First-principles data

crystal; case; theory; remark; result
F substituting for one Ru atom in the outermost plane of stepped Ru(10-15); relaxed F position: off-site; rev-vdW-DF2; -; "height of F above the clean surface's top atoms 1.16 Å; displacement of F from the lattice site 2.09 Å; distance from F to the nearest Ru 2.06 Å; Bader charge of F -0.64 e; largest displacement of a host atom 0.11 Å"
F(ads) on the (Al,Co)-terminated (110) face of CoAl; 1.5 F atoms per nm², energetically preferred site; rev-vdW-DF2; -; "height of F above the clean surface's top atoms 1.43 Å; distance from F to the nearest Al 1.80 Å; distance from F to the nearest Co 2.11 Å; Bader charge of F -0.84 e"
F substituting for one Si atom at a depth of 3.0 Å in Co/Si-terminated CoSi(100); relaxed F position: off-site; rev-vdW-DF2; -; "height of F above the clean surface's top atoms -2.36 Å; displacement of F from the lattice site 0.85 Å; distance from F to the nearest Co 1.95 Å; Bader charge of F -0.71 e; largest displacement of a host atom 0.66 Å"
F in place of one Rh atom 2.2 Å below the Rh(111) surface; -; rev-vdW-DF2; -; "height of F above the clean surface's top atoms -2.72 Å; displacement of F from the lattice site 0.56 Å; distance from F to the nearest Rh 2.30 Å; Bader charge of F -0.66 e; largest displacement of a host atom 0.10 Å"
substitutional F at a top-layer Co site of the Co/Si-terminated CoSi2(110) surface; relaxed F position: off-site; rev-vdW-DF2; -; "height of F above the clean surface's top atoms 1.39 Å; displacement of F from the lattice site 2.38 Å; distance from F to the nearest Si 1.64 Å; Bader charge of F -0.86 e; largest displacement of a host atom 0.24 Å"
subsurface interstitial F under the Si-terminated tetragonal WSi2(112) surface; 1.2 F atoms/nm², most stable site up to 2.15 Å deep; rev-vdW-DF2; -; "height of F above the clean surface's top atoms -2.16 Å; distance from F to the nearest Si 1.78 Å; distance from F to the nearest W 2.20 Å; Bader charge of F -0.92 e"
interstitial fluorine just below the iridium (111) surface; weakest-bound F at 10.3 atoms/nm² (6/cell), most stable site at 2.15–4.3 Å depth, others still adsorbed; rev-vdW-DF2; -; "height of F above the clean surface's top atoms -3.43 Å; distance from F to the nearest Ir 1.99 Å; distance from F to the nearest other F of the layer 5.93 Å; Bader charge of F -0.62 e"
F_Ni in NiSi(111) (Ni/Si-terminated, site depth 0.5 Å); c > a > b cell setting, F does not stay on the site when relaxed; rev-vdW-DF2; "a host atom moved far off its site; metastable, as the impurity lies lower away from the site"; "height of F above the clean surface's top atoms 0.46 Å; displacement of F from the lattice site 1.74 Å; distance from F to the nearest Si 1.64 Å; Bader charge of F -0.87 e; largest displacement of a host atom 1.25 Å"
one fluorine atom incorporated in delta-phase Ni2Si at the silicon lattice site 0.6 Å below the (100) surface terminated by nickel; c > a > b cell setting, F does not stay on the site when relaxed; rev-vdW-DF2; -; "height of F above the clean surface's top atoms 0.85 Å; displacement of F from the lattice site 1.64 Å; distance from F to the nearest Ni 1.97 Å; Bader charge of F -0.68 e; largest displacement of a host atom 0.16 Å"
F in place of one N atom in the top plane of the TiN(100) surface; relaxed F position: off-site; rev-vdW-DF2; -; "height of F above the clean surface's top atoms 1.21 Å; displacement of F from the lattice site 1.44 Å; distance from F to the nearest Ti 2.14 Å; distance from F to the nearest N 2.60 Å; Bader charge of F -0.81 e; largest displacement of a host atom 0.16 Å"
atomic F on the Al-terminated θ-CuAl2(001) surface; the most weakly bound atom of an adsorbed layer of 5.5 F atoms/nm² (4 per cell), with the others left on the surface, most stable site; rev-vdW-DF2; -; "height of F above the clean surface's top atoms 2.10 Å; distance from F to the nearest Al 1.69 Å; distance from F to the nearest other F of the layer 2.63 Å; Bader charge of F -0.85 e"
Cu(111) slab with a single F-for-Cu substitution at 4.1 Å depth; -; rev-vdW-DF2; -; "height of F above the clean surface's top atoms -4.57 Å; displacement of F from the lattice site 0.42 Å; distance from F to the nearest Cu 2.27 Å; Bader charge of F -0.73 e; largest displacement of a host atom 0.06 Å"